DFT results

1. MoReS3Te in Pm, no. 6, freestanding sheet, 1-layer slab: DFT (LDA) (remark: doubtful) work function φ 4.1 eV